First-principles data

Task: estimate the PBEsol result for AlCoMnNb [F4̄3m] (under biaxial strain of -1.5% in the (001) plane, other dimensions fixed).
Answer: mean distance to the nearest neighbour 2.524 Å, shortest distance from Co to its first shell of neighbours 2.524 Å and longest distance from Co to its first shell of neighbours 2.524 Å

Task: estimate the HSE03 result for Bi₄O₃Se₃ [C2].
Answer: calculated band gap 0.77 eV